First-principles data

In4AsP3 (space group #215) (temperature: 600 K) was studied in r2SCAN+rVV10, where its frequency ω at which the normalized cumulative κ_L reaches 50% equals 40 cm^-1 and its frequency ω at which the normalized cumulative κ_L reaches 90% equals 82 cm^-1.